First-principles data

crystal	symmetry	case	method	remark	result
TiSi (titanium monosilicide)	#62	solute Ag atoms, rich limits from the elemental reference phases or the onset of spontaneous vacancy formation, neglecting secondary compound phases	optB86b-vdW on r2SCAN geometries	not checked against measurements	equilibrium activation energy for diffusion by the interstitial mechanism, relative to its most stable site (Ti-rich limit) 5.77 eV; equilibrium activation energy for diffusion by the interstitial mechanism, relative to its most stable site (Si-rich limit) 4.86 eV
Ag at the Σ7 (0001) twist GB in hcp Ru	-	solute coverage of one atom per 1.33 nm²	RPBE	only its sign in r2SCAN was checked against measurements	effect of solute on work of separation, per solute atom, Rice-Wang (positive = cohesion-enhancing, negative = embrittling), without solute rearrangement to other surface sites -1.04 eV
amorphous phase of In-Ga-Zn-O with 1:3:6 cation stoichiometry	-	In atom (bonded to 5 O; 2.86 Å from the defect) at an O vacancy (charge +2; the missing O was bonded to 3 In and 1 Zn; nearest metals Zn at 2.4 Å, In at 2.4 Å, In at 2.5 Å, In at 2.7 Å and In at 2.9 Å)	LAK on r2SCAN geometries	such values missed their lab check, which had only other elements; a learned potential made the glass; includes a lasting rearrangement of the glass	¹¹⁵In quadrupolar coupling constant C_Q 89 MHz
amorphous In-Ga oxide (In:Ga = 2:1)	-	O atom (bonded to 3 In at 2.11 to 2.18 Å), defect-free, quenched sample 7	HSE06 on r2SCAN geometries	such values missed their lab check; a learned potential made the glass	electric quadrupole coupling constant C_Q of the O-17 nucleus 6.30 MHz
Al(N(CH3)2)* + H* = Al* + HN(CH3)2* on Al-terminated Ni2Al3(10-11)	-	-	harmonic transition-state theory on optB88-vdW//rev-vdW-DF2	the same calculation in rev-vdW-DF2 missed its lab check on barriers; the saddle is only one stage's, and another may be higher; DFT didn't follow the whole path	log10 k_fwd (s⁻¹ per site, unit coverages) at 200 °C -3.6; log10 k_fwd (s⁻¹ per site, unit coverages) at 300 °C -0.5; log10 k_fwd (s⁻¹ per site, unit coverages) at 400 °C 1.6; base-10 logarithm of the per-site reverse rate constant in s⁻¹ at 300 °C and unit coverages 2.4
reaction Ti(N(CH3)2)2Cl2* + SiH3* → Ti(N(CH3)2)2Cl* + SiH3Cl* on Si/Ti-terminated Ti5Si3(0001)	-	-	rev-vdW-DF2	this method puts whole depositions too far uphill; the program warned about an electronic state	ΔrE for separately adsorbed species 0.13 eV
amorphous phase of In-Ga-Zn-O with 5:1:6 cation stoichiometry	-	O atom (of a hydroxyl; neighbours In at 2.06 Å (which has 6 O), In at 2.42 Å (5 O); H at 0.983 Å; 0.98 Å from the defect) at interstitial H (charge +1; as a hydroxyl; nearest metals Ga at 2.4 Å, In at 2.6 Å, Zn at 2.9 Å, In at 3.1 Å and In at 3.2 Å)	r2SCAN meta-GGA	not checked against measurements; a learned potential made the glass; without the cell's charged background, about 0.2 eV higher per unit of positive charge; with the core hole its sign may differ	initial-state contribution to the O 1s binding energy shift from the average over O atoms in the defect-free film 0.22 eV; defect-induced initial-state shift in the O 1s binding energy of the same atom 0.15 eV
amorphous InZnO_x (In/Zn = 1/5)	-	Zn atom (bonded to 4 O; 3.84 Å from the defect) at interstitial H (charge +1; as a hydroxyl; nearest metals Zn at 2.4 Å, Zn at 2.4 Å, Zn at 2.5 Å, Zn at 2.8 Å and Zn at 2.8 Å)	LAK on r2SCAN geometries	such values missed their lab check; a learned potential made the glass	zinc-67 quadrupolar coupling C_Q -12.1 MHz